Computed values

Task: estimate the optB88-vdW//rev-vdW-DF2 result for RuO–acac bond cleavage in RuO(acac)*, leaving RuO* and acac*, on Ru(10$\bar{1}$1) (acac: acetylacetonate) (remark: the same calculation in rev-vdW-DF2 missed its lab check; DFT didn't follow the whole path).
Answer: transition-state energy relative to the adsorbed reactant 0.94 eV

Task: estimate the optB88-vdW//rev-vdW-DF2 result for the reaction cyclo[CCHCHCHCH]* → cyclo[CCCHCHCH]* + H* on Mo(111) (remark: the same calculation in rev-vdW-DF2 missed its lab check).
Answer: transition-state energy relative to the adsorbed reactant 0.53 eV

Task: estimate the rev-vdW-DF2 result for the reaction OH* → H* + O* on Rh(111) precovered with 7.9 O per nm² (1.01 nm² cell) (remark: this method missed its lab check on clean surfaces' barriers; the layer rearranges into a higher form than its reference, and a lower one may exist; the search may have missed a lower arrangement of the layer).
Answer: transition-state energy relative to the adsorbed reactant 1.44 eV, activation energy of the reverse reaction from the separately adsorbed products 1.09 eV and transition-state energy relative to that on the clean surface, both referenced to the gas phase 1.22 eV